First-principles data

When Pd/Si-terminated Fe2P-type Pd2Si(0001) under a thin melt-quenched SiO2 layer (layer of 39 atoms per nm², mean of 2 samples, cut with its top layer 1.75 Å above the next (Pd/Si) layer, termination variant 1, 145 Å² surface cell) is calculated with r2SCAN + Boltzmann transport (remark: this method missed its lab check on pure metals; a learned potential made the layer), the diffuse scattering fraction 1 - p (0 for specular scattering) is 0.660 and the one surface's contribution to (ρ − ρ<sub>0</sub>)d in a thick film is 32.91 μΩ cm nm.
When Co/Si-terminated B20 CoSi(210) with a flat, clean surface (cut with its top layer 0.18 Å above the next (Co/Si) layer, termination variant 1, primitive surface cell) is calculated with LAK + Boltzmann transport (remark: the same calculation in r2SCAN missed its lab check on pure metals; leaves out conduction by topological surface states; a lower electronic state was found but not used), the diffuse scattering fraction 1 - p (0 for specular scattering) is 0.310, the direction-averaged (ρ − ρ<sub>bulk</sub>)·d per surface of a thick film is 74.27 μΩ cm nm, the thickness-normalized surface resistivity contribution, Δρ·t per surface, thick film, [001] current direction is 38.95 μΩ cm nm, the thickness-normalized surface resistivity contribution, Δρ·t per surface, thick film, [1-20] current direction is 109.55 μΩ cm nm, the drift-momentum loss fraction 1 − p on electron scattering, as calculated before relaxation (specular = 0) is 0.297 and the excess resistivity × film thickness per surface, thick-film limit, assuming completely diffuse surface scattering is 239.30 μΩ cm nm.
We ran LAK + Boltzmann transport on C54 TiSi2(001) with a flat, clean surface (157 Å² surface cell, with a the shortest axis and c the longest) (remark: the same calculation in r2SCAN missed its lab check on pure metals; the bare face reconstructs in this cell) and found that its diffuse scattering fraction 1 - p (0 for specular scattering) is 0.267, its direction-averaged (ρ − ρ<sub>bulk</sub>)·d per surface of a thick film is 4.37 μΩ cm nm, its thickness-normalized surface resistivity contribution, Δρ·t per surface, thick film, [100] current direction is 2.47 μΩ cm nm, its thickness-normalized surface resistivity contribution, Δρ·t per surface, thick film, [010] current direction is 6.32 μΩ cm nm, its drift-momentum loss fraction 1 − p on electron scattering, as calculated before relaxation (specular = 0) is 0.092 and its excess resistivity × film thickness per surface, thick-film limit, assuming completely diffuse surface scattering is 16.36 μΩ cm nm.
When Si adatom on fcc Ir(100), one per surface cell (simulation cell covering 118 Å² of surface) is calculated with PBEsol with spin–orbit coupling + Boltzmann transport (remark: the same calculation in r2SCAN missed its lab check), the diffuse scattering fraction 1 - p (0 for specular scattering) is 0.441, the one surface's contribution to (ρ − ρ<sub>0</sub>)d in a thick film is 3.39 μΩ cm nm, the effective diffuse-scattering area per defect is 20.3 Å² and the defect-induced increase in the resistivity-thickness product, scaled to a defect density of 1 nm⁻² is 1.56 μΩ cm nm.
When one carbon atom per cell adsorbed on CsCl-type IrAl(110) (simulation cell covering 101 Å² of surface) is calculated with r2SCAN + Boltzmann transport (remark: this method missed its lab check on pure metals; a wider cell would probably scatter more), the diffuse scattering fraction 1 - p (0 for specular scattering) is 0.322, the direction-averaged (ρ − ρ<sub>bulk</sub>)·d per surface of a thick film is 14.01 μΩ cm nm, the thickness-normalized surface resistivity contribution, Δρ·t per surface, thick film, [001] current direction is 9.80 μΩ cm nm, the thickness-normalized surface resistivity contribution, Δρ·t per surface, thick film, [1-10] current direction is 18.07 μΩ cm nm, the effective diffuse-scattering area per defect is 7.5 Å² and the defect-induced increase in the resistivity-thickness product, scaled to a defect density of 1 nm⁻² is 3.27 μΩ cm nm.
When Al-terminated P6322 Al5W(10-10) with a flat, clean surface (primitive surface cell) is calculated with LAK + Boltzmann transport (remark: the same calculation in r2SCAN missed its lab check on pure metals), the diffuse scattering fraction 1 - p (0 for specular scattering) is 0.405, the direction-averaged (ρ − ρ<sub>bulk</sub>)·d per surface of a thick film is 20.84 μΩ cm nm, the thickness-normalized surface resistivity contribution, Δρ·t per surface, thick film, [1-210] current direction is 11.68 μΩ cm nm, the thickness-normalized surface resistivity contribution, Δρ·t per surface, thick film, [0001] current direction is 30.17 μΩ cm nm, the drift-momentum loss fraction 1 − p on electron scattering, as calculated before relaxation (specular = 0) is 0.424 and the excess resistivity × film thickness per surface, thick-film limit, assuming completely diffuse surface scattering is 51.43 μΩ cm nm.
We ran PBEsol with spin–orbit coupling + Boltzmann transport on bcc W(100) with one adsorbed Cl atom per cell (161 Å² surface cell) (remark: the same calculation in r2SCAN missed its lab check; the bare face reconstructs in this cell) and found that its diffuse scattering fraction 1 - p (0 for specular scattering) is 0.511, its one surface's contribution to (ρ − ρ<sub>0</sub>)d in a thick film is 10.33 μΩ cm nm, its effective diffuse-scattering area per defect is 14.3 Å² and its defect-induced increase in the resistivity-thickness product, scaled to a defect density of 1 nm⁻² is 2.88 μΩ cm nm.
When the (111) surface of L1_2 Al<sub>3</sub>Lu with one F adatom per cell (simulation cell covering 120 Å² of surface) is calculated with LAK + Boltzmann transport (remark: the same calculation in r2SCAN missed its lab check on pure metals), the diffuse scattering fraction 1 - p (0 for specular scattering) is 0.683, the one surface's contribution to (ρ − ρ<sub>0</sub>)d in a thick film is 15.11 μΩ cm nm, the effective diffuse-scattering area per defect is 4.8 Å² and the defect-induced increase in the resistivity-thickness product, scaled to a defect density of 1 nm⁻² is 1.06 μΩ cm nm.
We ran LAK + Boltzmann transport on Al-terminated CsCl-type NiAl(111) roughened by a half-monolayer strip of its own atoms between two straight steps (step-step distance approx. 14.0 Å, in-plane cell area 114 Å²) (remark: the same calculation in r2SCAN missed its lab check on pure metals) and found that its diffuse scattering fraction 1 - p (0 for specular scattering) is 0.807, its direction-averaged (ρ − ρ<sub>bulk</sub>)·d per surface of a thick film is 12.80 μΩ cm nm, its thickness times the resistivity added by one surface of a thick film, for [10-1] current running along the steps is 10.71 μΩ cm nm and its thickness times the resistivity added by one surface of a thick film, for current crossing the steps along [1-21] is 14.91 μΩ cm nm.
When L10 TiAl(111) roughened by 0.5 monolayer of its own atoms on random lattice sites (mean of 2 samples, 111 Å² surface cell) is calculated with PBEsol + Boltzmann transport (remark: the same calculation in r2SCAN missed its lab check on pure metals; a lower electronic state was found but not used), the diffuse scattering fraction 1 - p (0 for specular scattering) is 0.884, the direction-averaged (ρ − ρ<sub>bulk</sub>)·d per surface of a thick film is 15.70 μΩ cm nm, the thickness-normalized surface resistivity contribution, Δρ·t per surface, thick film, [1-10] current direction is 12.55 μΩ cm nm and the thickness-normalized surface resistivity contribution, Δρ·t per surface, thick film, [11-2] current direction is 18.86 μΩ cm nm.
When Pnma Rh2Si(010) with a flat, clean surface (primitive surface cell) is calculated with LAK + Boltzmann transport (remark: the same calculation in r2SCAN missed its lab check on pure metals), the diffuse scattering fraction 1 - p (0 for specular scattering) is 0.465, the direction-averaged (ρ − ρ<sub>bulk</sub>)·d per surface of a thick film is 11.14 μΩ cm nm, the thickness-normalized surface resistivity contribution, Δρ·t per surface, thick film, [100] current direction is 15.66 μΩ cm nm, the thickness-normalized surface resistivity contribution, Δρ·t per surface, thick film, [001] current direction is 6.68 μΩ cm nm, the drift-momentum loss fraction 1 − p on electron scattering, as calculated before relaxation (specular = 0) is 0.487 and the excess resistivity × film thickness per surface, thick-film limit, assuming completely diffuse surface scattering is 23.96 μΩ cm nm.
We ran PBEsol + Boltzmann transport on P21/m AuAl(010) under a thin melt-quenched TiN layer (layer of 44 atoms per nm², mean of 2 samples, 160 Å² surface cell, cell with β = 92°) (remark: the same calculation in r2SCAN missed its lab check on pure metals; a learned potential made the layer; so thin a layer can crystallize, which makes the result depend on the cell; a wider cell would probably scatter more) and found that its diffuse scattering fraction 1 - p (0 for specular scattering) is 0.683, its direction-averaged (ρ − ρ<sub>bulk</sub>)·d per surface of a thick film is 13.71 μΩ cm nm, its thickness-normalized surface resistivity contribution, Δρ·t per surface, thick film, [100] current direction is 17.05 μΩ cm nm and its added resistivity times thickness per surface of a thick film (current perpendicular to [100]) is 10.36 μΩ cm nm.
We ran PBEsol + Boltzmann transport on atomically rough CsCl-structured RuAl(110) (self-adatom coverage 0.5 ML, random lattice sites) (averaged over 2 independent structures, in-plane cell area 101 Å²) (remark: the same calculation in r2SCAN missed its lab check on pure metals; a lower electronic state was found but not used) and found that its diffuse scattering fraction 1 - p (0 for specular scattering) is 0.783, its direction-averaged (ρ − ρ<sub>bulk</sub>)·d per surface of a thick film is 8.51 μΩ cm nm, its thickness-normalized surface resistivity contribution, Δρ·t per surface, thick film, [001] current direction is 5.06 μΩ cm nm and its thickness-normalized surface resistivity contribution, Δρ·t per surface, thick film, [1-10] current direction is 11.97 μΩ cm nm.
We ran LAK + Boltzmann transport on bcc Mo(211) after random deposition of 8.2 F atoms/nm² and subsequent annealing (averaged over 2 independent structures, in-plane cell area 146 Å²) (remark: the same calculation in r2SCAN missed its lab check) and found that its diffuse scattering fraction 1 - p (0 for specular scattering) is 0.570, its direction-averaged (ρ − ρ<sub>bulk</sub>)·d per surface of a thick film is 6.76 μΩ cm nm, its thickness-normalized surface resistivity contribution, Δρ·t per surface, thick film, [1-1-1] current direction is 6.10 μΩ cm nm and its thickness-normalized surface resistivity contribution, Δρ·t per surface, thick film, [01-1] current direction is 7.43 μΩ cm nm.
We ran LAK + Boltzmann transport on Ta adatom on fcc Rh(111), one per surface cell (simulation cell covering 100 Å² of surface) (remark: the same calculation in r2SCAN missed its lab check) and found that its diffuse scattering fraction 1 - p (0 for specular scattering) is 0.844, its one surface's contribution to (ρ − ρ<sub>0</sub>)d in a thick film is 4.37 μΩ cm nm, its effective diffuse-scattering area per defect is 19.0 Å² and its defect-induced increase in the resistivity-thickness product, scaled to a defect density of 1 nm⁻² is 0.98 μΩ cm nm.
When fcc Cu(110) with one surface Cu vacancy per cell (simulation cell covering 108 Å² of surface) is calculated with PBEsol + Boltzmann transport (remark: the same calculation in r2SCAN missed its lab check), the diffuse scattering fraction 1 - p (0 for specular scattering) is 0.172, the direction-averaged (ρ − ρ<sub>bulk</sub>)·d per surface of a thick film is 2.26 μΩ cm nm, the thickness-normalized surface resistivity contribution, Δρ·t per surface, thick film, [1-10] current direction is 1.45 μΩ cm nm, the thickness-normalized surface resistivity contribution, Δρ·t per surface, thick film, [001] current direction is 3.06 μΩ cm nm, the effective diffuse-scattering area per defect is 6.5 Å² and the defect-induced increase in the resistivity-thickness product, scaled to a defect density of 1 nm⁻² is 0.86 μΩ cm nm.
We ran PBEsol + Boltzmann transport on fcc Cu(111) under a thin melt-quenched Ti layer (layer of 26 atoms per nm², mean of 2 samples, 89 Å² surface cell) (remark: the same calculation in r2SCAN missed its lab check; a learned potential made the layer; so thin a layer can crystallize, which makes the result depend on the cell; a lower electronic state was found but not used) and found that its diffuse scattering fraction 1 - p (0 for specular scattering) is 0.783 and its one surface's contribution to (ρ − ρ<sub>0</sub>)d in a thick film is 9.05 μΩ cm nm.
We ran PBEsol + Boltzmann transport on NbSi<sub>2</sub>(10-11) (C40 phase) with a clean, flat Si-terminated surface (slab cut with (Si) as the second layer, 0.67 Å beneath the top one, primitive surface mesh) (remark: the same calculation in r2SCAN missed its lab check on pure metals) and found that its diffuse scattering fraction 1 - p (0 for specular scattering) is 0.507, its direction-averaged (ρ − ρ<sub>bulk</sub>)·d per surface of a thick film is 20.26 μΩ cm nm, its thickness-normalized surface resistivity contribution, Δρ·t per surface, thick film, [1-210] current direction is 16.02 μΩ cm nm, its thickness-normalized surface resistivity contribution, Δρ·t per surface, thick film, [10-1-2] current direction is 24.52 μΩ cm nm, its drift-momentum loss fraction 1 − p on electron scattering, as calculated before relaxation (specular = 0) is 0.471 and its excess resistivity × film thickness per surface, thick-film limit, assuming completely diffuse surface scattering is 39.99 μΩ cm nm.
When CsCl-type NiAl with its (110) face coated by a thin layer of melt-quenched TaN (43×10¹⁸ atoms/m² layer, arithmetic mean of 2 samples, lateral supercell area 93 Å²) is calculated with r2SCAN + Boltzmann transport (remark: this method missed its lab check on pure metals; a learned potential made the layer), the diffuse scattering fraction 1 - p (0 for specular scattering) is 1.022, the direction-averaged (ρ − ρ<sub>bulk</sub>)·d per surface of a thick film is 14.14 μΩ cm nm, the thickness-normalized surface resistivity contribution, Δρ·t per surface, thick film, [001] current direction is 9.70 μΩ cm nm and the thickness-normalized surface resistivity contribution, Δρ·t per surface, thick film, [1-10] current direction is 18.61 μΩ cm nm.
When D022 Al3Ti(112) with one adsorbed Cl atom per cell (simulation cell covering 110 Å² of surface) is calculated with PBEsol + Boltzmann transport (remark: the same calculation in r2SCAN missed its lab check on pure metals), the diffuse scattering fraction 1 - p (0 for specular scattering) is 0.882, the direction-averaged (ρ − ρ<sub>bulk</sub>)·d per surface of a thick film is 22.25 μΩ cm nm, the thickness-normalized surface resistivity contribution, Δρ·t per surface, thick film, [11-1] current direction is 25.89 μΩ cm nm, the thickness-normalized surface resistivity contribution, Δρ·t per surface, thick film, [1-10] current direction is 18.62 μΩ cm nm, the effective diffuse-scattering area per defect is 18.5 Å² and the defect-induced increase in the resistivity-thickness product, scaled to a defect density of 1 nm⁻² is 4.67 μΩ cm nm.
We ran r2SCAN + Boltzmann transport on C54 TiSi2(001) under a thin melt-quenched Si3N4 layer (layer of 49 atoms per nm², mean of 2 samples, 157 Å² surface cell, with a the shortest axis and c the longest) (remark: this method missed its lab check on pure metals; a learned potential made the layer; the bare face reconstructs in this cell) and found that its diffuse scattering fraction 1 - p (0 for specular scattering) is 0.806, its direction-averaged (ρ − ρ<sub>bulk</sub>)·d per surface of a thick film is 13.24 μΩ cm nm, its thickness-normalized surface resistivity contribution, Δρ·t per surface, thick film, [100] current direction is 14.70 μΩ cm nm and its thickness-normalized surface resistivity contribution, Δρ·t per surface, thick film, [010] current direction is 11.77 μΩ cm nm.
When fcc Ir(111) surface covered by a thin SiOCH layer quenched from the melt (55×10¹⁸ atoms/m² layer, arithmetic mean of 2 samples, lateral supercell area 102 Å²) is calculated with LAK + Boltzmann transport (remark: the same calculation in r2SCAN missed its lab check; a learned potential made the layer), the diffuse scattering fraction 1 - p (0 for specular scattering) is 0.807 and the one surface's contribution to (ρ − ρ<sub>0</sub>)d in a thick film is 4.77 μΩ cm nm.
When Si-terminated fluorite CoSi2(111) with one adsorbed S atom per cell (cut with its top layer 0.77 Å above the next (Co) layer, 147 Å² surface cell) is calculated with LAK + Boltzmann transport (remark: the same calculation in r2SCAN missed its lab check on pure metals), the diffuse scattering fraction 1 - p (0 for specular scattering) is 0.555, the one surface's contribution to (ρ − ρ<sub>0</sub>)d in a thick film is 10.57 μΩ cm nm, the effective diffuse-scattering area per defect is 37.7 Å² and the defect-induced increase in the resistivity-thickness product, scaled to a defect density of 1 nm⁻² is 7.18 μΩ cm nm.
When atomically rough fcc Al(100) (Al adatoms on random lattice sites, θ = 0.5 ML) (averaged over 2 independent structures, in-plane cell area 128 Å²) is calculated with LAK + Boltzmann transport (remark: the same calculation in r2SCAN missed its lab check), the diffuse scattering fraction 1 - p (0 for specular scattering) is 0.680 and the one surface's contribution to (ρ − ρ<sub>0</sub>)d in a thick film is 7.87 μΩ cm nm.